Simulation summary

At the r²SCAN on HSE06 geometries level, N on O's site next to Si on Y's site in cubic Y2O3 in Ia-3 (charge -1, spin 1/2, on the Y site with 6 O at a mean 2.28 Å, about C1 symmetry, nucleus: Y with 6 O at 2.19 to 2.62 Å, with the most spin) (remark: this charge is never the stable one) shows a N↑ − N↓ in the atom's Voronoi cell of 0.231 electrons.

At the PBE0-D3(BJ)/SMD//B3LYP-D4 level, the oxidation of the Ge–Si bond in the SiGe cluster model Ge(SiH3)(OH)2-SiH3 by HO2⁻ in water (1 further explicit water, etchant at 1 mol/L, a second alternative to the lowest path found, multistep oxidation) (remark: this method missed its lab check; rough, as a constrained structure stands in for a saddle; with so few waters the barrier may be far off; ωB97M-V's barriers for Ge and SiGe are far above those from measured etch rates) shows a free energy of activation ΔG_act (25 °C, max. rise from reactants or any prior minimum) of 31.2 kJ/mol.

At the r²SCAN molecular dynamics level, the recoil ejection of O from the surface of ZrO2(-111) (monoclinic, clean surface) (kick 50° from the outward normal at a random open azimuth to the outermost O, which has 2 O-Zr bonds to the surface, 1.33 nm² cell at 0 K) (remark: not checked against measurements; a weaker kick sends it skimming sideways, and might free it in the end; from the kinematics of one elastic head-on hit from behind, so not a sputtering threshold) shows a lowest helium ion kinetic energy that can impart the threshold recoil of 25.6 eV, a lowest neon ion kinetic energy that can impart the threshold recoil of 16.6 eV, a lowest argon ion kinetic energy that can impart the threshold recoil of 20.0 eV, a lowest krypton ion kinetic energy that can impart the threshold recoil of 30.4 eV, a lowest xenon ion kinetic energy that can impart the threshold recoil of 42.2 eV and a minimum incident electron energy to transfer the threshold recoil energy of 108 keV.

At the binary-encounter-Bethe (BEB) theory on G0W0 levels//ωB97X-D3(BJ) level, gaseous Al(iPr)3 (name: triisopropylaluminium) (remark: not checked against measurements) shows an electron energy at the peak of the ionisation cross section of 69 eV.

At the r²SCAN with HSE06 band edges level, carbon-site indium in Si2CN4 (silicon carbodiimide nitride) in No. 41 (remark: the host's gap may be too narrow; this method missed its lab check) shows a charge-state transition level (2+/+) referenced to the VBM of 0.98 eV and a charge-state transition level (2+/+) under the CBM of 4.79 eV.

According to HSE06, selenium-site phosphorus in orthorhombic antimony triselenide (Wyckoff 4c, CN = 3 (Sb), d_avg = 2.87 Å) has a nearest-neighbour distance d_NN of P (neighbour: Se), charge +1 of 2.31 Å, a P dopant offset from the lattice site at q = +1 of 0.69 Å, a nearest-neighbour distance d_NN of P (neighbour: Sb), charge -1 of 2.58 Å and a P dopant offset from the lattice site at q = -1 of 0.05 Å.

At the RPBE level, interstitial O transport along the Σ3 (112)[1-10] symmetric tilt grain boundary of CsCl-prototype RhAl (remark: not checked against measurements) shows a migration barrier in the easiest direction minus the bulk's, plus the segregation energy of -0.53 eV.

At the r²SCAN+rVV10 level, the reaction La-O + NH3 → La-NH2 + H-O of one molecule with one La-O bond in La2O3 glass (at one representative 2.46 Å La–O bond, attacked La coordinated by 7 O, leaving O by 4 La at 104°, 106° and 135° to that bond) (remark: this method missed its lab check on reaction energies; a learned potential made the glass; other bonds change too; the search is unsure in glasses with a metal; the attacked bond doesn't fully break; includes a lasting rearrangement of the glass) shows an E(product) − E(empty glass) − E(free molecule) of 0.23 eV.